Simulation summary

compound	space group	system	method	remark	result
Ru 6-mer on Si(111) with a complete CH3 termination of one CH3 on every top Si atom	-	lowest form found, unreacted with the surface	rev-vdW-DF2	the same calculation in r2SCAN+rVV10 missed its lab check; may include a change of the surface itself; an atom lies within the surface; the lowest form lies wholly beneath the top layer; the flat form isn't level	energy per atom relative to the bulk metal 0.63 eV; binding energy per atom against free atoms (positive if bound) 6.53 eV; energy to split into adsorbed clusters of 4 and 2 atoms 3.13 eV; energy to split into adsorbed clusters of 3 and 3 atoms 3.79 eV
a-GaZnO (Ga:Zn = 5:1)	-	O atom (neighbours Ga at 1.81 Å (which has 4 O), Zn at 1.96 Å (4 O), Zn at 2.13 Å (6 O)), defect-free, quenched sample 5, 1 eV broadening, energy scale calibrated to ZnO's measured peak	r2SCAN with half a core hole	not checked against measurements; a learned potential made the glass	peak cross-section of the O K-edge absorption (1st of 3 peaks) 1.16 Mb; peak cross-section of the O K-edge absorption (2nd of 3 peaks) 0.76 Mb; peak cross-section of the O K-edge absorption (3rd of 3 peaks) 0.40 Mb
Ni(CO)4 on Si-terminated NiSi2(111) with 15.6 preadsorbed Si atoms per nm²	-	1.15 nm² cell	optB88-vdW//rev-vdW-DF2	the same calculation in rev-vdW-DF2 missed its lab check on clean surfaces	adsorption energy (negative if bound) -0.42 eV; change in adsorption energy from the clean surface (positive if weaker) 0.07 eV
a-InGaO (In:Ga = 1:5)	-	O atom (bonded to 1 In and 2 Ga; 3.88 Å from the defect) at interstitial H (charge +1; as a hydroxyl; nearest metals Ga at 2.4 Å, Ga at 2.5 Å, In at 2.5 Å, Ga at 2.7 Å and Ga at 3.3 Å)	LAK on r2SCAN geometries	such values missed their lab check; a learned potential made the glass	quadrupole coupling C_Q of ¹⁷O 4.03 MHz
reaction HF + Si(OH)3(SiF3) → SiF4 + SiH(OH)3 in aqueous solution	-	undissociated molecules at 1 mol/L in pure water, no explicit solvent	ωB97M-V/C-PCM//B3LYP-D4	checked against only a few measurements	Gibbs energy of reaction at 25 °C -148.3 kJ/mol
diamond (C)	-	Mg_C-Ge_C pair, in its lowest form at each charge	r2SCAN meta-GGA	-	lowest principal value of the elastic dipole (positive if it expands the crystal) (charge 0) 16.3 eV; middle principal value of the elastic dipole (positive if it expands the crystal) (charge 0) 66.7 eV; highest principal value of the elastic dipole (positive if it expands the crystal) (charge 0) 66.7 eV
one Cl atom on free-standing graphene with a divacancy whose 4 rim atoms are replaced by N and O in turn	-	where it lands	r2SCAN+rVV10	-	harmonic wavenumber of the guest with the sheet held still (highest mode) 238 cm-1; harmonic wavenumber of the guest with the sheet held still (2nd highest mode) 137 cm-1; harmonic wavenumber of the guest with the sheet held still (3rd highest mode) 133 cm-1
an O dangling bond (backed by two Al) with F in place of the O near the interface of amorphous Al2O3 on monolayer MoS2	-	1.7 Å into the amorphous Al2O3 from interface 1	r2SCAN+rVV10	one site in one model; shallow levels aren't counted	stable charge across the gap of monolayer MoS2 0.00 e
aqueous Si-Ge scission with HF as the etching species (SiH2(GeH3)-GeH3 cluster for SiGe)	-	6 further explicit waters, etchant at 1 mol/L, associative path	r2SCAN-D4/SMD//B3LYP-D4	this method missed its lab check	Gibbs energy of the reactant complex relative to the separated reactants (25 °C) 29.0 kJ/mol; Gibbs energy of the first transition state relative to the separated reactants (Si-F forms, 25 °C) 67.2 kJ/mol; Gibbs energy of the first intermediate relative to the separated reactants (adduct, 25 °C) 63.5 kJ/mol; Gibbs energy of the second intermediate relative to the separated reactants (with the bond broken and a new group on the center, 25 °C) 89.2 kJ/mol; Gibbs energy of the product complex relative to the separated reactants (25 °C) -13.8 kJ/mol
orthorhombic hafnium oxide (HfO2)	Pca21, #29	Si_Hf-N_O pair, charge +1, at a 3-fold site of O, C1 symmetry	HSE06 at r2SCAN's lattice	-	mean distance from Si to 3 O neighbours (for the defect's Si) 1.675 Å; bond length N-O (at the defect) 1.511 Å
InGaZnO4 glass	-	reaction Zn-O + H2 → Zn-H + H-O of one molecule with one Zn-O bond, at one 1.99 Å bond picked as typical, with the attacked Zn bonded to 4 O, and the leaving O to 3 Zn and 1 In at angles of 107°, 108° and 126° to the bond, before the molecule comes	r2SCAN+rVV10	a learned potential made the glass	Bader charge of the attacked Zn 1.29 e; Bader charge of the leaving O -1.28 e
alpha-Al2O3	-	N_i, net spin 2 μB at charge +1 and 1 μB at charge 0	HSE06 hybrid DFT	the same atoms are lower as another defect; such values missed their lab check	emission width at 0 K (electron capture at charge +1) 0.56 eV; emission width at 0 K (hole capture at charge 0) 0.65 eV
a-GaZnO (Ga:Zn = 1:5)	-	Zn atom (bonded to 4 O; 3.30 Å from the defect) (the higher in coupling of 2 such) at an O vacancy holding one H (charge -1; as H on metal; the missing O was bonded to 1 Ga and 3 Zn; nearest metals Ga at 1.6 Å, Zn at 1.7 Å, Zn at 2.1 Å, Zn at 2.2 Å and Zn at 3.0 Å)	HSE06 on r2SCAN geometries	such values missed their lab check; a learned potential made the glass; it may ionize in a larger cell; metals trap two of the electrons, and in HSE06 such forms are almost never as stable as charge +1; the sign means little, as η is near 1	quadrupole coupling C_Q of ⁶⁷Zn 12.3 MHz
(0001) face of beta-Si3N4 carrying 6.0 NH2 and 6.0 NH groups per square nanometer	-	etch step (*N)GeF3 + HF(g) → *NH + GeF4(g) (HF breaking the last Ge-N back bond; once the site has reacted with 2 HF; Ge in place of the reacting Si atom; the site also has a dative bond to *NH; the site also has a dative bond to *NH2), 1.50 nm² cell	r2SCAN+rVV10	the reference surface relaxed to a lower form	zero-point correction to the adsorption energy before reaction 0.05 eV
BF3 on a suspended single layer of WS2	-	coverage 0.72 per nm², intact	RPBE-D3//r2SCAN+rVV10	not checked against measurements	adsorption energy (negative if bound) -0.20 eV
GeSe glass	-	reaction Ge-Se + H2 → Ge-H + H-Se of one molecule with one Ge-Se bond, at one 2.52 Å bond picked as typical, with the attacked Ge bonded to 3 Se, and the leaving Se to 2 Ge at an angle of 109° to the bond	r2SCAN on r2SCAN+rVV10 geometries	barely checked against measurements; a learned potential made the glass; probably about 0.2 eV too low, to judge by coupled cluster on molecules; the attacked bond doesn't fully break; includes a lasting rearrangement of the glass	transition-state energy (relative to the free gas and the empty glass) 1.76 eV
the aqueous cleavage of the Si-N bond of Si(OSiH3)(NH2)2-NHSiH3 (a cluster model of silicon oxynitride) by HF with HCl	-	3 further explicit waters, etchant at 1 mol/L, its parts already together, associative path	ωB97M-V/SMD//B3LYP-D4	this method missed its lab check; probably overstates the barrier, as another protonated group would leave first; ωB97M-V's Si-N barriers are far below those from measured etch rates	Gibbs energy barrier at 25 °C (largest rise from the reactants or any minimum reached first) 33.3 kJ/mol; log10 of the Eyring rate per bond in s⁻¹ (25 °C, 1 mol/L of preassociated etchant) 7.0
CHCCH/RuAl(110) with mixed Al/Ru termination	-	-	rev-vdW-DF2	this method missed its lab check	formation energy (against CH4(g) and H2(g)) 3.58 eV
gaseous Ta(O)Me	-	name: methyloxotantalum	r2SCAN-D4//ωB97X-D3(BJ)	not checked against measurements; lacks much of the ion's spin-orbit lowering	adiabatic electron affinity 1.15 eV
SiH(NMe2)3 adsorbed on GaN(0001), with OH on three in four of the top Ga atoms and H2O on the rest	-	coverage 0.95 per nm², intact	HSE06-D3//r2SCAN+rVV10	not checked against measurements; the slab has an unscreened polarization field; the surface is metastable, as it has a lower form	adsorption energy (negative if bound) -0.71 eV
a-GaZnO (Ga:Zn = 1:1)	-	Zn atom (bonded to 4 O; 2.64 Å from the defect) at interstitial H (charge -1; as a hydroxyl; nearest metals Zn at 2.3 Å, Zn at 2.5 Å, Zn at 2.6 Å, Zn at 2.6 Å and Ga at 2.8 Å)	HSE06 on r2SCAN geometries	such values missed their lab check; a learned potential made the glass; metals trap two of the electrons	quadrupole coupling C_Q of ⁶⁷Zn 31.2 MHz
an extra Y atom in porous organosilicate glass (SiCOH) with two methyl groups to three Si	-	charge +1, mean over cells	PBEsol on r2SCAN geometries	not checked against measurements; the glass is a bond-switching model; a saddle is unconfirmed; a lower path may be missing	barrier to migrate 10 Å from its lowest site 4.74 eV
hexagonal hafnium boride (HfB2)	P6/mmm, #191	nitrogen trapped by the hafnium vacancy, N next to 2 B	r2SCAN meta-GGA	not checked against measurements	binding energy of interstitial N to the vacancy (positive if they attract, without zero-point energy) 1.02 eV; binding energy of interstitial N to the vacancy (positive if they attract, with zero-point energy) 1.04 eV
amorphous In-Ga-Zn oxide (In:Ga:Zn = 10:1:1)	-	In atom (neighbours O at 2.11, 2.24, 2.24, 2.33 and 2.38 Å; H at 1.76 Å; nearest metal Zn at 3.13 Å; 1.76 Å from the defect) at interstitial H (charge -1; as H on metal; nearest metals In at 1.8 Å, Zn at 2.7 Å, In at 2.9 Å, In at 3.3 Å and Ga at 3.3 Å)	r2SCAN meta-GGA	such values missed their lab check, which had only other elements; a learned potential made the glass; the structure isn't a minimum in HSE06; usually not the lowest form at this charge	quadrupole coupling C_Q of ¹¹⁵In -326 MHz; field-gradient asymmetry η 0.59